When a Cl atom (in Cl4W; bonded to W) of reacted WCl6 (split into Cl4W (on O and Ru) and 2 × Cl (on Ru)) on (2×2)-O/Ru(0001) (0.25 ML, hcp hollow) (coverage 0.99 per nm²) is calculated with r²SCAN on r²SCAN+rVV10 geometries (remark: other products may be lower), the ground-state q$_{Bader}$(Cl) is -0.52 e, the net Bader charge of the core-ionized chlorine atom, core-hole charge included is 0.03 e and the core-hole-induced increase in the adsorbate's Bader electron count (overestimates CT) is 0.90.

When $\mathrm{Cl_{i}}$ migration in Ti$_{2}$N (P4$_{2}$/mnm, #136) (at rest Cl takes a site of N and pushes that atom out, at the highest saddle for diffusion along [001], Cl next to 8 Ti and 4 N) is calculated with r²SCAN, the q$_{Bader}$(Cl) is -1.00 e and the chlorine atomic volume V from Bader partitioning is 15.7 Å^3.

We ran r²SCAN on r²SCAN+rVV10 geometries on a Cl atom (bonded to Si, and to Si of the surface) of intact adsorbed SiMe3Cl on bare Si0.5Ge0.5(100), with buckled dimers (p(2×2)) (coverage 0.82 per nm²) (remark: one random arrangement of the alloy; at best metastable, as a reacted form is lower) and found that its ground-state q$_{Bader}$(Cl) is -0.76 e, its net Bader charge of the core-ionized chlorine atom, core-hole charge included is -0.08 e and its core-hole-induced increase in the adsorbate's Bader electron count (overestimates CT) is 0.19.

When a Cl atom (in Cl3Ti; bonded to Ti, and to Pd of the surface; one of 3 alike) of the adsorbed product of the step TiCl4 → TiCl3* + Cl* on bare (111)-oriented palladium surface (coverage 0.95 per nm²) is calculated with r²SCAN on r²SCAN+rVV10 geometries (remark: the product may have lower forms), the ground-state q$_{Bader}$(Cl) is -0.55 e, the net Bader charge of the core-ionized chlorine atom, core-hole charge included is -0.01 e and the core-hole-induced increase in the adsorbate's Bader electron count (overestimates CT) is 0.62.

When $\mathrm{Cl_{O}}$–$\mathrm{Be_{Ga}}$ in beta-Ga$_{2}$O$_{3}$ (C2/m, #12) (charge 0, on the Ga site with 4 O at 1.84 to 1.87 Å and the O site with 3 Ga at 1.84 to 1.94 Å, atom: Cl with 1 Be at 2.21 Å, 2 Ga at 2.35 Å and 2 O at 2.86 to 2.87 Å, part of the defect) is calculated with r²SCAN, the Cl Bader charge q (ground state) is -0.69 e.

When a Cl atom (in Cl4Si2; bonded to Si, and to Ga of the surface; one of 2 alike) of reacted Si2Cl6 (split into Cl4Si2 (on Ga and N) and 2 × Cl (on Ga)) on clean GaN(10$\bar{1}$0) (coverage 1.01 per nm²) is calculated with r²SCAN on r²SCAN+rVV10 geometries (remark: other products may be lower), the ground-state q$_{Bader}$(Cl) is -0.70 e, the net Bader charge of the core-ionized chlorine atom, core-hole charge included is -0.03 e, the core-hole-induced increase in the adsorbate's Bader electron count (overestimates CT) is 0.24 and the difference between the highest and lowest initial-state Cl 2p3/2 shifts of like atoms is 0.10 eV.

When a Cl atom (bonded to B, and to Al of the surface; one of 2 alike) of intact adsorbed BCl3 on AlN(0001), with three F for every four top Al atoms (coverage 1.00 per nm²) is calculated with r²SCAN on r²SCAN+rVV10 geometries (remark: the slab has an unscreened polarization field; a bond of the surface opens), the ground-state q$_{Bader}$(Cl) is -0.70 e, the net Bader charge of the core-ionized chlorine atom, core-hole charge included is 0.00 e, the core-hole-induced increase in the adsorbate's Bader electron count (overestimates CT) is 0.17 and the difference between the highest and lowest initial-state Cl 2p3/2 shifts of like atoms is 0.06 eV.

When a Cl atom (in Cl3Hf; bonded to Hf; Cl-Hf 2.30 Å; one of 2 alike) of the adsorbed product of the step HfCl4 → HfCl3* + Cl* on bare alpha-quartz SiO$_{2}$ (0001) with a siloxane (Si–O–Si) bridged termination (coverage 0.70 per nm²) is calculated with r²SCAN on r²SCAN+rVV10 geometries (remark: the product may have lower forms), the ground-state q$_{Bader}$(Cl) is -0.56 e, the net Bader charge of the core-ionized chlorine atom, core-hole charge included is 0.12 e and the core-hole-induced increase in the adsorbate's Bader electron count (overestimates CT) is 0.14.

We ran r²SCAN on r²SCAN+rVV10 geometries on a Cl atom (bonded to 3 Co of the surface; one of 4 alike) of reacted SnCl4 (split into Sn (on Co) and 4 × Cl (on Co)) on bare (0001)-oriented cobalt surface (coverage 1.19 per nm²) (remark: other products may be lower) and found that its ground-state q$_{Bader}$(Cl) is -0.54 e, its net Bader charge of the core-ionized chlorine atom, core-hole charge included is -0.04 e, its core-hole-induced increase in the adsorbate's Bader electron count (overestimates CT) is 0.61 and its difference between the highest and lowest initial-state Cl 2p3/2 shifts of like atoms is 0.12 eV.